DFT results

PBEsol predicts that an isolated Ru adatom on 2 ML of pseudomorphic Ni on Cu(100) (remark: the same calculation in r2SCAN+rVV10 missed its lab check on metal adatoms; the added element's arrangement is assumed) has an adatom adsorption energy, E_ads = E(slab+atom) − E(slab) − E(atom) of -5.989 eV.
RPBE gives a single Mo adatom on the W_0.75Pd_0.25 top layer of W(110) (remark: the same calculation in r2SCAN+rVV10 missed its lab check on metal adatoms; the added element's arrangement is assumed) an adatom adsorption energy, E_ads = E(slab+atom) − E(slab) − E(atom) of -4.926 eV.
RPBE gives an individual Ru atom on the (110) surface of Ag (remark: the same calculation in r2SCAN+rVV10 missed its lab check on metal adatoms; the adatom is metastable, as it's lower once it enters or rearranges the surface) an adatom adsorption energy, E_ads = E(slab+atom) − E(slab) − E(atom) of -2.760 eV.
HSE06+D3(BJ)//r2SCAN+rVV10 gives a single H adatom on bare rutile TiO2(110) (remark: not checked against measurements; the program warned about an electronic state; may depend on the cell and k-mesh; depends on the slab's thickness) an adatom adsorption energy, E_ads = E(slab+atom) − E(slab) − E(atom) of -2.402 eV.
rev-vdW-DF2 gives a single Co atom adsorbed on the pristine β-Mo2N(001) surface (remark: the same calculation in r2SCAN+rVV10 missed its lab check on metal adatoms) an adatom adsorption energy, E_ads = E(slab+atom) − E(slab) − E(atom) of -4.128 eV.
r2SCAN+rVV10 gives an isolated Mo adatom on Mo(211) (remark: this method missed its lab check on metal adatoms; the slab's magnetism may be an artefact) an adatom adsorption energy, E_ads = E(slab+atom) − E(slab) − E(atom) of -5.052 eV.
RPBE predicts that isolated Ru_ad on Co(0001) with a 1/4 ML N adlayer (remark: the same calculation in r2SCAN+rVV10 missed its lab check on metal adatoms; the added element's arrangement is assumed) has an adatom adsorption energy, E_ads = E(slab+atom) − E(slab) − E(atom) of -4.628 eV.
PBEsol predicts that a single Cu adatom on a 1-ML pseudomorphic Co overlayer on Ru(0001) (remark: the same calculation in r2SCAN+rVV10 missed its lab check on metal adatoms; the added element's arrangement is assumed) has an adatom adsorption energy, E_ads = E(slab+atom) − E(slab) − E(atom) of -3.481 eV.
RPBE predicts that one Ru adatom on the Ti(0001) surface biaxially compressed by 1.5% (remark: the same calculation in r2SCAN+rVV10 missed its lab check on metal adatoms) has an adatom adsorption energy, E_ads = E(slab+atom) − E(slab) − E(atom) of -6.390 eV.
rev-vdW-DF2 gives a single Cu adatom supported on a MoTe2 monolayer sheet (remark: the same calculation in r2SCAN+rVV10 missed its lab check on metal adatoms) an adatom adsorption energy, E_ads = E(slab+atom) − E(slab) − E(atom) of -1.355 eV.
HSE06+D3(BJ)//r2SCAN+rVV10 gives Rh_1 on clean MgO(100) (remark: the same calculation in r2SCAN+rVV10 missed its lab check on metal adatoms) an adatom adsorption energy, E_ads = E(slab+atom) − E(slab) − E(atom) of -1.468 eV.
HSE06+D3(BJ)//r2SCAN+rVV10 predicts that an isolated rhodium adatom on the clean (0001) face of alpha-phase Al2O3 (remark: the same calculation in r2SCAN+rVV10 missed its lab check on metal adatoms) has an adatom adsorption energy, E_ads = E(slab+atom) − E(slab) − E(atom) of -1.914 eV.
HSE06+D3(BJ)//r2SCAN+rVV10 predicts that a single In adatom on Si(111), with one H on each top Si atom (remark: the same calculation in r2SCAN+rVV10 missed its lab check on metal adatoms; a lower site between the capping atoms may have been missed; D3's coefficients switch near this geometry) has an adatom adsorption energy, E_ads = E(slab+atom) − E(slab) − E(atom) of -0.953 eV.
PBEsol predicts that an individual Ag atom on the (111) surface of Al (remark: the same calculation in r2SCAN+rVV10 missed its lab check on metal adatoms) has an adatom adsorption energy, E_ads = E(slab+atom) − E(slab) − E(atom) of -2.504 eV.
RPBE predicts that an isolated Au adatom on TiN(111) with O adsorbed at full coverage on the would-be N sites of the next layer (remark: the same calculation in r2SCAN+rVV10 missed its lab check on metal adatoms; the adatom is metastable, as it's lower once it enters or rearranges the surface; an idealized termination) has an adatom adsorption energy, E_ads = E(slab+atom) − E(slab) − E(atom) of -0.047 eV.
PBEsol predicts that one Mo adatom on the Ta(110) surface biaxially compressed by 1.5% (remark: the same calculation in r2SCAN+rVV10 missed its lab check on metal adatoms) has an adatom adsorption energy, E_ads = E(slab+atom) − E(slab) − E(atom) of -5.832 eV.